r2SCAN+rVV10 on rescaled r2SCAN geometries gives fluorine at an interstitial site (Fᵢ) in hexagonal dipalladium silicide (Pd₂Si) in P6̄2m (most stable site, F next to 1 Si, F taken from HF with release of H2) (remark: not checked against measurements) a solution energy E_sol excluding zero-point energy of 1.54 eV and a zero-point-corrected dissolution energy (zero-point term from r²SCAN) of 1.48 eV.
PBE0-D3(BJ) on r2SCAN+rVV10 geometries gives one H2O molecule in silicon-rich hydrogenated amorphous silicon nitride (SiN:H) with 13% H (modelled as Si52N56H16) (at one cell's lowest site, centred 2.38 Å from the nearest atom of the undisturbed glass, closest contact H to N 2.06 Å) (remark: not checked against measurements; the glass is a bond-switching model; for the intact gas, which may also react with the glass) a solution energy (relative to the free gas, negative if bound) of -0.47 eV.
RPBE on r2SCAN geometries gives a germanium atom occupying a ruthenium lattice site (Ge_{Ru}) in cubic ruthenium monoaluminide (RuAl) in Pm3̄m (remark: not checked against measurements) an E_sol(Ge), μ_Ge = E_bulk(Ge), μ_Ru = E_bulk(Ru) of 0.94 eV.
r2SCAN predicts that the B–vacancy complex in cubic platinum (Pt) in Fm3̄m (B next to 5 Pt, including the vacancy's formation, B taken from α-rhombohedral B) (remark: not checked against measurements; run without spin, though r2SCAN would give the crystal moments) has a solution energy E_sol excluding zero-point energy of 0.04 eV.
RPBE on r2SCAN geometries predicts that Si on N's site in Nb2N in P-31m (the lowest of the inequivalent sites, rich limits set by the pure elements or spontaneous vacancies, ignoring other compounds) (remark: not checked against measurements) has a solution energy of Si under Nb-rich conditions, relative to bulk Si of 1.49 eV and a solution energy of Si under N-rich conditions, relative to bulk Si of 3.93 eV.
r2SCAN+rVV10 on r2SCAN geometries predicts that an extra Na atom in organosilicate glass (SiCOH), CH₂ bridge fraction 25% (charge 0, mean over cells' lowest sites) (remark: not checked against measurements; the glass is a bond-switching model; charge or spin leaves the guest in some cells) has an incorporation energy with respect to bulk Na of 0.62 eV and a solution energy with a gas-phase Na atom as reference of -0.51 eV.
optB86b-vdW on r2SCAN geometries predicts that a lithium atom occupying a titanium lattice site (Li_{Ti}) in tetragonal titanium trialuminide (TiAl₃) in I4/mmm (rich limits set by the pure elements or spontaneous vacancies, ignoring other compounds) (remark: not checked against measurements) has a solution energy of Li under Ti-rich conditions, relative to bulk Li of 1.49 eV and a solution energy of Li under Al-rich conditions, relative to bulk Li of -0.12 eV.
PBEsol on r2SCAN geometries gives ordinary-density a-SiO₂ from a bond-switching model, with one extra Al atom (charge +3, Fermi level at mid-gap, mean over cells' lowest sites) (remark: not checked against measurements; the glass is a bond-switching model) an incorporation energy with respect to bulk Al of 4.02 eV and a solution energy with a gas-phase Al atom as reference of 0.21 eV.
PBEsol on r2SCAN geometries predicts that an extra Ir atom in amorphous Ta39Al14N47 (relaxed from the largest voids, mean over sites) (remark: not checked against measurements; a learned potential made the glass; the glass settled further at some sites) has an incorporation energy with respect to bulk Ir of 0.64 eV.
r2SCAN+rVV10 on rescaled r2SCAN geometries predicts that O trapped at a vacancy of Si in IrSi in Pnma (O next to 2 Si and 1 Ir, including the vacancy's formation, O taken from O2 gas, removed Si referred to the pure element) (remark: not checked against measurements) has a solution energy E_sol excluding zero-point energy of 2.42 eV and a zero-point-corrected dissolution energy (zero-point term from r²SCAN) of 2.44 eV.
DD-PBE0 on r2SCAN geometries gives an extra Cd atom in organosilicate glass (SiCOH) with two methyl groups to three Si (charge 0, mean over cells' lowest sites) (remark: not checked against measurements; the glass is a bond-switching model) a solution energy with a gas-phase Cd atom as reference of 0.18 eV.
RPBE on rescaled r2SCAN geometries gives the bound C–vacancy pair, with the vacancy on the Ti site, in orthorhombic titanium monosilicide (TiSi) in Pnma (C next to 2 Si and 3 Ti, including the vacancy's formation, C taken from CH4 with release of H2, removed Ti referred to the pure element) (remark: not checked against measurements) a solution energy E_sol excluding zero-point energy of 5.69 eV and a zero-point-corrected dissolution energy (zero-point term from r²SCAN) of 5.15 eV.
RPBE on rescaled r2SCAN geometries gives nitrogen at an interstitial site (Nᵢ) in cubic OsAl in Pm3̄m (most stable site, N next to 2 Al and 4 Os, N taken from NH3 with release of H2) (remark: not checked against measurements) a solution energy E_sol excluding zero-point energy of 2.38 eV and a zero-point-corrected dissolution energy (zero-point term from r²SCAN) of 1.98 eV.
r2SCAN gives atomic In incorporated interstitially in silicon-rich a-SiN:H ([H] = 13 at.%) (charge +1, Fermi level at mid-gap, mean over cells' lowest sites) (remark: not checked against measurements; the glass is a bond-switching model) an incorporation energy with respect to bulk In of 1.21 eV and a solution energy with a gas-phase In atom as reference of -1.19 eV.
optB86b-vdW on r2SCAN geometries gives ruthenium at an interstitial site (Ruᵢ) in tetragonal TiTaN₂ in I4₁/amd (an ordered alloy) (remark: not checked against measurements) an E_sol(Ru) vs. bulk Ru of 8.10 eV.
r2SCAN+rVV10 on rescaled r2SCAN geometries gives carbon at an interstitial site (Cᵢ) in hexagonal tantalum(III) nitride (TaN) in P6̄m2 (most stable site, C taken from diamond) (remark: not checked against measurements) a solution energy E_sol excluding zero-point energy of 6.04 eV.
r2SCAN gives Ni on B's site in TiB2 in P6/mmm (remark: not checked against measurements; may not be converged with the cell's size) an E_sol(Ni), μ_Ni = E_bulk(Ni), μ_B = E_bulk(B) of 2.95 eV.
RPBE on rescaled r2SCAN geometries gives the bound Br–vacancy pair, with the vacancy on the Ni site, in cubic nickel monoaluminide (NiAl) in Pm3̄m (Br next to 8 Al and 6 Ni, including the vacancy's formation, Br taken from Br2 gas, removed Ni referred to the pure element) (remark: not checked against measurements) a solution energy E_sol excluding zero-point energy of 4.78 eV and a zero-point-corrected dissolution energy (zero-point term from r²SCAN) of 4.79 eV.
PBEsol on r2SCAN geometries gives an extra lanthanum atom in H-free silicon oxycarbide glass containing 9% C (charge +1, Fermi level at mid-gap, mean over cells' lowest sites) (remark: not checked against measurements; the glass is a bond-switching model) an incorporation energy with respect to bulk La of -1.80 eV and a solution energy with a gas-phase La atom as reference of -6.55 eV.
PBEsol on rescaled r2SCAN geometries gives oxygen at an interstitial site (Oᵢ) in cubic gold dialuminide (AuAl₂) in Fm3̄m (most stable site, O next to 2 Al, O taken from O2 gas) (remark: not checked against measurements) a solution energy E_sol excluding zero-point energy of -1.65 eV and a zero-point-corrected dissolution energy (zero-point term from r²SCAN) of -1.62 eV.
RPBE on rescaled r2SCAN geometries gives the bound N–vacancy pair, with the vacancy on the Si site, in orthorhombic rhodium monosilicide (RhSi) in Pnma (N next to 2 Si and 3 Rh, including the vacancy's formation, N taken from NH3 with release of H2, removed Si referred to the pure element) (remark: not checked against measurements) a solution energy E_sol excluding zero-point energy of 5.01 eV and a zero-point-corrected dissolution energy (zero-point term from r²SCAN) of 4.58 eV.
r2SCAN predicts that the bound O–vacancy pair, with the vacancy on the Ta site, in cubic tantalum(IV) carbide (TaC) in Fm3̄m (O next to 5 Ta, host C displaced off the lattice sites, including the vacancy's formation, O taken from H2O with release of H2, removed Ta referred to the pure element) (remark: not checked against measurements) has a solution energy E_sol excluding zero-point energy of 5.02 eV and a heat of solution with zero-point correction of 4.78 eV.
r2SCAN on r2SCAN+rVV10 geometries gives one HF molecule in a-SiCN:H (21 at.% H, Si₄₆N₃₂C₂₆H₂₈) (at one cell's lowest site, centred 2.01 Å from the nearest atom of the undisturbed glass, closest contact H to N 1.62 Å) (remark: not checked against measurements; the glass is a bond-switching model; for the intact gas, which may also react with the glass) a solution energy (relative to the free gas, negative if bound) of -0.60 eV.
PBE0-D3(BJ) on r2SCAN+rVV10 geometries gives one N2 molecule in phosphosilicate glass with one P to eight Si (modelled as Si32P4O74) (at one cell's lowest site, centred 2.73 Å from the nearest atom of the undisturbed glass, closest contact N to O 2.74 Å) (remark: not checked against measurements; the glass is a bond-switching model) a solution energy (relative to the free gas, negative if bound) of -0.16 eV.
rev-vdW-DF2 on r2SCAN+rVV10 geometries predicts that one Ar atom in amorphous AlN (at one cell's lowest site, centred 1.99 Å from the nearest atom of the undisturbed glass, closest contact Ar to N 2.60 Å) (remark: not checked against measurements; a learned potential made the glass; bonds of the glass change) has a solution energy (relative to the free gas, negative if bound) of 2.16 eV.
r2SCAN+rVV10 on r2SCAN geometries gives an interstitial metal atom, Na, in organosilicate low-k dielectric (SiCOH) with [CH3]/[Si] = 2/3 (charge 0, mean over cells' lowest sites) (remark: not checked against measurements; the glass is a bond-switching model; charge or spin leaves the guest in some cells) an incorporation energy with respect to bulk Na of 0.79 eV and a solution energy with a gas-phase Na atom as reference of -0.34 eV.
DD-PBE0 on r2SCAN geometries gives an extra Sb atom in organosilicate glass (SiCOH) with one methyl group to each Si (charge +1, Fermi level at mid-gap, mean over cells' lowest sites) (remark: not checked against measurements; the glass is a bond-switching model) a solution energy with a gas-phase Sb atom as reference of 0.36 eV.
rev-vdW-DF2 on r2SCAN+rVV10 geometries predicts that one H2O molecule in amorphous HfO2 (at one cell's lowest site, centred 2.45 Å from the nearest atom of the undisturbed glass, closest contact H to O 1.56 Å) (remark: not checked against measurements; a learned potential made the glass; for the intact gas, which may also react with the glass) has a solution energy (relative to the free gas, negative if bound) of -1.09 eV.
optB86b-vdW on r2SCAN geometries gives a ruthenium atom occupying a carbon lattice site (Ru_{C}) in tetragonal Ti₂CN in I4₁/amd (an ordered alloy) (remark: not checked against measurements) a solution energy of Ru relative to bulk Ru and diamond of 6.42 eV.
r2SCAN+rVV10 on rescaled r2SCAN geometries gives the bound I–vacancy pair, with the vacancy on the Cu site, in tetragonal copper dialuminide (CuAl₂) in I4/mcm (I next to 3 Cu and 10 Al, one Al atom moved from its own site to a site of Cu, including the vacancy's formation, I taken from HI with release of H2, removed Cu referred to the pure element) (remark: not checked against measurements) a solution energy E_sol excluding zero-point energy of 3.44 eV and a zero-point-corrected dissolution energy (zero-point term from r²SCAN) of 3.45 eV.
r2SCAN gives an interstitial metal atom, Bi, in organosilicate low-k dielectric (SiCOH) with [CH3]/[Si] = 2/3 (charge +2, Fermi level at mid-gap, mean over cells' lowest sites) (remark: not checked against measurements; the glass is a bond-switching model) an incorporation energy with respect to bulk Bi of 5.15 eV and a solution energy with a gas-phase Bi atom as reference of 2.87 eV.
rev-vdW-DF2 on r2SCAN+rVV10 geometries predicts that one Ne atom in borophosphosilicate glass with three B and two P to 14 Si (modelled as Si28B6P4O75) (at one cell's lowest site, centred 2.86 Å from the nearest atom of the undisturbed glass, closest contact Ne to O 2.88 Å) (remark: not checked against measurements; the glass is a bond-switching model) has a solution energy (relative to the free gas, negative if bound) of -0.10 eV.